{"compound": "Ta2NbSnS8", "space_group": "Pmm2", "system": "on the lattice of Ta2NbVS8", "method": "r²SCAN+D3(BJ)", "remark": "without LO-TO splitting", "highest-frequency Γ mode without LO–TO splitting [1/cm]": 402}
{"compound": "1T-NbSe2", "space_group": "P-3m1, no. 164", "system": "P = 8 GPa", "method": "HSE06+D3(BJ)", "remark": "without LO-TO splitting", "highest-frequency Γ mode without LO–TO splitting [1/cm]": 354}